Computed values

Calculations on ordered Ba0.5Sr0.5O2 (I422, tetragonal) with PBEsol+D3 yield a hole effective mass mh* harmonically averaged over directions of 1.201 m₀.